Simulation summary

r2SCAN predicts that Ca6Mn5O15 (R32) has a maximum local spin moment of 3.690 μ_B.